Calculated properties

* Li4BaN2 [I41/amd]: GGA-PBE electron band mass 0.30 m₀
* LaLuAl2O6 [R3]: LAK electron band mass 4.65 m₀